Calculated properties

r2SCAN meta-GGA gives interstitial As in β-Ga2O3 (space group C2/m) (charge +5) a distance from As to O (the 2 nearest O) of 1.83 Å, a stretching force constant between As and O (the 2 nearest O) of 10.2 eV/Å², a distance from As to O (the 3rd to 6th nearest O) of 1.85 Å and a stretching force constant between As and O (the 3rd to 6th nearest O) of 7.3 eV/Å².
r2SCAN meta-GGA gives the arsenic interstitial in m-HfO2 (q = +3) a distance from As to O (the 4th nearest O) of 2.45 Å, a stretching force constant between As and O (the 4th nearest O) of -0.6 eV/Å², a distance from As to Hf (the nearest Hf) of 2.48 Å and a stretching force constant between As and Hf (the nearest Hf) of 16.9 eV/Å².